Calculated properties

Crystal  Symmetry  System  Functional  Remark  Result
Sc₂GaAl₃N₆  P4mm  Pb(Al) (site 3 of 3), 1 in 12  PBEsol  -  energy of substitution 6.27 eV
Ta3Nb5P8  P1  neutral Nb vacancy (site 1 of 3), 32-atom cell  SCAN+rVV10  -  calculated HOMO-LUMO energy gap ΔEHL 0.000 eV
MnRhNiAl  F-43m  (110)-oriented surface, 4.1 Å film  PET-OMat-S (machine-learned potential)  -  surface energy γ 1.79 J/m^2
FeCoNi₃  Cm  -  r2SCAN  -  ν_VRH 0.302; speed of sound (longitudinal, polycrystalline) 6.137 km s⁻¹; vt (polycrystal) 3.266 km s⁻¹; Debye temperature from elastic wave velocities 491.0 K
Sc₂ZrNiCu₂Al₃  Amm2  -  PBEsol  -  density of states N(E) averaged over approximately EF ± 0.4 eV 0.581 states/eV per atom
Co2Pt4Ni3  C2/m  (001) surface, 12.8 Å film  r2SCAN  -  surface energy γ 1.27 J/m^2
Nb5Pt  Cmmm  -  PBEsol  -  formation energy -0.25 eV/atom
Ag2SeO4  Fddd  -  HSE06  -  calculated electronic band gap 2.39 eV
CdCN₂ (cadmium cyanamide)  R-3m  vanadium on the cadmium site, 25% V  rSCAN  -  calculated HOMO-LUMO energy gap ΔEHL 0.951 eV
Ta2VO6  P42/mnm  Al substituting for V, 1 in 4  r2SCAN+D3(BJ)-ATM  not the ground state; doubtful: it includes the strain energy of another functional's geometry  energy of substitution -0.37 eV
ZrMo₄  I4/m  (100)-oriented surface, 10.7 Å film  r2SCAN+rVV10  -  electron work function 4.38 eV
YNb₂Pd₉  P4/mmm  Ta(Nb), 1 in 8  rMS-RPBEl  -  density of states N(E) averaged over approximately EF ± 0.4 eV 0.860 states/eV per atom
MoFe₄  I4/m  (110)-oriented surface, 13.5 Å film  PBEsol+DMFT  -  largest long-lived d-shell local moment in the paramagnetic state 2.296 μ_B; maximum short-time (τ = 0) d-shell moment 2.625 μ_B
Au₃Cu₂Zn₃  P-62m  (10-10)-oriented surface, 18.1 Å film  vdW-DF3-opt1  doubtful: the k-mesh, or the interpolation on it, may be too coarse  electron work function 4.75 eV
Ru3Al5  P4/mmm  -  r2SCAN  -  density of states N(E) averaged over approximately EF ± 0.4 eV 0.212 states/eV per atom
Cu₂GeS₃ (copper germanium sulfide)  Imm2  (010)-oriented surface, 5.5 Å film  r2SCAN  -  E_vac − E_CBM 4.78 eV
CoPdNi₃  Imm2  -  MACE-MPA-0 (machine-learned potential)  -  volume 11.9 Å^3/atom
Ta₂Nb₄As₃P₃  Cm  Mo(Nb) (site 1 of 4), 1 in 12  r2SCAN+SOC  -  density of states N(E) averaged over approximately EF ± 0.4 eV 0.250 states/eV per atom
TaNb2MoAs8  Pm  -  revTPSS  doubtful: it includes the strain energy of another functional's geometry  mixing energy relative to TaNbAs₄ and NbMoAs₄ in the P2/m structure 7.755 meV atom⁻¹
TaW₅Mo₂  I4/mmm  W(Mo)×, 32-atom cell  r2SCAN  -  average displacement of first-nearest-neighbor atoms away from the defect site 0.002 Å; largest displacement of a host atom 0.002 Å
MgYAu₂Zn₂  P-3m1  Cd(Zn), 1 in 12  PBEsol  -  energy of substitution 0.31 eV
Nb₂W₂O₁₁  R-3m  two-dimensional crystal, 1 layer  HSE06+D3  -  cleavage energy Ecl 0.46 J/m^2
Y₆TaNbO₁₄  C2  -  r2SCAN  -  formation energy -3.74 eV/atom
Na₃ScBr₆  P-31c  (0001)-oriented surface, 12.9 Å film  PBEsol  -  calculated electronic band gap 3.53 eV